Computed values

At the r2SCAN+D3(BJ) level, InAl4AsSbP3 (space group Cm, no. 8) (remark: doubtful: it includes the strain energy of another functional's geometry) shows a mixing energy relative to InAl4AsSb4 and InAl4AsP4 in the Imm2 structure of 32.38 meV atom⁻¹.